Calculations on the CoFe7 (101) surface (#123) (terminated by a half layer of Fe over 2 Fe and FeCo) with DFT-r2SCAN yield a mean surface energy of 2.77 J/m² and a mean tensile surface stress averaged over directions of 1.4 N/m.
Calculations on Zr on Sc's site in BaSc2Te4 (Pnma) (site 4c at 0.08 0.25 0.9) with r²SCAN+rVV10 with HSE06 band edges yield a unpaired electrons (charge +1) of 0.00 and a unpaired electrons (charge 0) of 1.